Calculated properties

When a Ga atom (bonded to 4 O; 3.71 Å from the defect) at interstitial H (charge +1; as a hydroxyl; nearest metals In at 2.5 Å, In at 2.7 Å, In at 2.7 Å, Ga at 2.7 Å and Ga at 2.8 Å) in glassy InGaZnO4 is calculated with r2SCAN (remark: not checked against measurements; a learned potential made the glass; without the cell's charged background, about 0.2 eV higher per unit of positive charge; with the core hole its sign may differ), the initial-state contribution to the Ga 1s binding energy shift from the average over Ga atoms in the defect-free film is -0.05 eV and the change in the atom's initial-state Ga 1s binding energy on introducing the defect is 0.05 eV.